Computed values

formula  space group  case  functional  remark  surface formation energy [J/m2]
Ni5Al(10-10) surface  P-62m, #189  thickness t = 11.2 Å  r²SCAN+rVV10  doubtful: it includes the strain energy of another functional's geometry  2.9
GdHg(110) surface  Pm-3m, #221  thickness t = 7.8 Å  HSE06 hybrid DFT  doubtful: it includes the strain energy of another functional's geometry  0.9
Gd2SCl4(001) surface  C2/c, #15  thickness t = 3.4 Å  DFT (PBEsol)  -  0.4
SrY4Se5(100) surface  C2/m, #12  thickness t = 11.8 Å  r2SCAN meta-GGA  -  0.9
TaPt(110) surface  P4/mmm, #123  thickness t = 9.9 Å  MACE-MPA-0 (machine-learned potential)  -  2.4
Gd2BiO2(100) surface  I4/mmm, #139  thickness t = 3.9 Å  HSE06 hybrid DFT  doubtful: it includes the strain energy of another functional's geometry  0.9
HfNbSn(001) surface  I4/mmm, #139  thickness t = 22.7 Å  PET-OMAD-S (machine-learned potential)  -  1.0
CsKSiH6(110) surface  F-43m, #216  thickness t = 11.4 Å  SCAN  doubtful: it includes the strain energy of another functional's geometry  0.2
SrP2(001) surface  P21/c, #14  thickness t = 8.9 Å  sX-LDA  doubtful: it includes the strain energy of another functional's geometry  0.8
dititanium nitride(10-10) surface  P-31m, #162  thickness t = 11.8 Å  r²SCAN+D3(BJ)  -  2.9
Sc6BiO12(10-11) surface  R-3, #148  thickness t = 11.9 Å  MACE-MPA-0 (machine-learned potential)  -  1.0
TaWMo2C4(11-20) surface  P3m1, #156  thickness t = 7.3 Å  DFT-LDA  doubtful: it includes the strain energy of another functional's geometry  3.9
Ta2NbCo9(0001) surface  R-3m, #166  thickness t = 12.3 Å  DFT (PBEsol)  -  3.0
PrRu2P2(100) surface  I4/mmm, #139  thickness t = 8.1 Å  DFT (PBEsol)  -  1.9
Y3Pt2Ni  P4/mmm  (101) surface, 13.0 Å film  DFT (PBEsol)  -  1.5
InTaO3(110) surface  C2/m, #12  thickness t = 12.5 Å  r2SCAN meta-GGA  -  0.6